[r2SCAN] Mo2 O8 Rb1 Sb1 (space group P2/c): mass per unit volume = 4.39 g cm⁻³, E_hull (compound itself excluded from the hull) = 30 meV/atom, cohesive energy per atom = 5.11 eV per atom
[r²SCAN+rVV10] rubidium tin tribromide (RbSnBr₃) (space group Pnma): mass per unit volume = 4.12 g cm⁻³, E_hull (compound itself excluded from the hull) = 23 meV/atom, cohesive energy per atom = 3.06 eV per atom
[r2SCAN] scheelite-type rubidium perrhenate: mass per unit volume = 4.94 g cm⁻³, E_hull (compound itself excluded from the hull) = -184 meV/atom, cohesive energy per atom = 5.33 eV per atom; vs measured: density 4.99 g/cm³ (H0_4)
[r²SCAN+rVV10] Se1 Ta2 (space group P4/nmm): mass per unit volume = 12.94 g cm⁻³, E_hull (compound itself excluded from the hull) = -15 meV/atom, cohesive energy per atom = 7.00 eV per atom, total DOS at the Fermi energy = 0.62 per eV per atom
[r²SCAN+rVV10] stannous telluride (SnTe) (space group Cmcm): mass per unit volume = 6.46 g cm⁻³, E_hull (compound itself excluded from the hull) = 26 meV/atom, cohesive energy per atom = 3.24 eV per atom; vs measured: SnTe (Fm-3m): cohesive energy 568 kJ/mol, or 2.94 eV per atom (heats of formation); SnTe (cubic, Fm-3m): density 6.45 g/cm³
[r2SCAN] B5 Ru2 W1 (space group P3m1): mass per unit volume = 9.68 g cm⁻³, E_hull (compound itself excluded from the hull) = 58 meV/atom, cohesive energy per atom = 6.74 eV per atom, total DOS at the Fermi energy = 0.18 per eV per atom
[r²SCAN+rVV10] I1 La1 Os1 (space group R3̄m): mass per unit volume = 7.96 g cm⁻³, E_hull (compound itself excluded from the hull) = 58 meV/atom, cohesive energy per atom = 5.66 eV per atom, total DOS at the Fermi energy = 0.43 per eV per atom
[r2SCAN] Mn1 Rh1 Zn2 (space group Fm3̄m): mass per unit volume = 8.80 g cm⁻³, E_hull (compound itself excluded from the hull) = -4 meV/atom, cohesive energy per atom = 3.28 eV per atom, total DOS at the Fermi energy = 0.28 per eV per atom
[r2SCAN] anhydrous magnesium chloride (MgCl₂) (space group Pnma): mass per unit volume = 2.37 g cm⁻³, E_hull (compound itself excluded from the hull) = 11 meV/atom, cohesive energy per atom = 3.59 eV per atom; vs measured: MgCl2 (R-3m): density 2.325 g/cm³ (298 K), cohesive energy 1032.4 kJ/mol (298.15 K, atomisation enthalpy at 298 K)
[r²SCAN+rVV10] I2 Mg1 Sb2 Te3 (space group P3̄m1): mass per unit volume = 5.50 g cm⁻³, E_hull (compound itself excluded from the hull) = 6 meV/atom, cohesive energy per atom = 2.76 eV per atom
[r²SCAN+rVV10] Ca3MgSi2 (space group P21/m): mass per unit volume = 2.22 g cm⁻³, cohesive energy per atom = 3.53 eV per atom
[r²SCAN+rVV10] Ac2 Se1 Sr1 Te2 (space group Immm): mass per unit volume = 6.94 g cm⁻³, E_hull (compound itself excluded from the hull) = 49 meV/atom, cohesive energy per atom = 4.83 eV per atom, total DOS at the Fermi energy = 0.43 per eV per atom
[r2SCAN] Br1 I2 Se1 (space group Imm2): mass per unit volume = 3.57 g cm⁻³, E_hull (compound itself excluded from the hull) = 78 meV/atom, cohesive energy per atom = 1.58 eV per atom, total DOS at the Fermi energy = 0.16 per eV per atom
[r²SCAN+rVV10] Cs1 Ge2 Rh2 (space group I4/mmm): mass per unit volume = 6.56 g cm⁻³, E_hull (compound itself excluded from the hull) = 36 meV/atom, cohesive energy per atom = 4.56 eV per atom, total DOS at the Fermi energy = 0.51 per eV per atom
[r²SCAN+D3] formonitrile (HCN) (space group Imm2): mass per unit volume = 1.17 g cm⁻³, E_hull (compound itself excluded from the hull) = 501 meV/atom
[r2SCAN] Br1 Cl2 In1 Rb2 (space group Immm): mass per unit volume = 3.32 g cm⁻³, E_hull (compound itself excluded from the hull) = 52 meV/atom, cohesive energy per atom = 3.00 eV per atom